First-principles data

Task: estimate the r²SCAN result for La₅In₄Ga [P4/mmm, no. 123].
Answer: modulus of rigidity 22.4 GPa, Young's modulus (Y) 58.8 GPa, Poisson's ratio (μ) 0.31, crystallographic density Dx 6.75 g/cm^3, inverse volume compressibility 52.3 GPa and universal anisotropy index A^U 3.3

Q: What does r²SCAN+rVV10 give for YScTe [P4/nmm, no. 129]?
A: The log-log slope of magnetic moment versus volume is 0.56 and the inverse volume compressibility is 73.2 GPa.

Task: estimate the r²SCAN+rVV10 result for Rb₂ScPuS₄ [P2/m, no. 10].
Answer: ΔHf -1.97 eV/atom

Task: estimate the r²SCAN result for GaPO4 [P21].
Answer: valence-band separation Ev1 − Ev2 0.07 eV

Q: What does r²SCAN give for Y6AlS4 [Cmcm]?
A: The V/N is 23.2 Å^3/atom.

Task: estimate the r²SCAN result for Zr₄Ni₃Pd [Pmm2, no. 25].
Answer: CIE L* 78, CIELAB a* -1, b* 3 and CIE 1976 a,b chroma 3

Q: What does r²SCAN+rVV10 give for RbNaPoCl₆ [P312, no. 149]?
A: The electron DOS effective mass is 2.6 m_e, the effective density of states in the conduction band at room temperature is 1.1e+20 cm^-3, the energy of the next conduction band above the lowest one is 0.19 eV, the effective mass of holes is 25 m_e, the mdh* is 25 m_e and the Nv at room temperature is 3.1e+21 cm^-3.

Q: What does r²SCAN give for Ti₂Ni₃Si [P6₃/mmc, no. 194]?
A: The real relative permittivity (n² − k²) at 633 nm is 0.08 and the optical dielectric constant (imaginary part, 633 nm) is 25.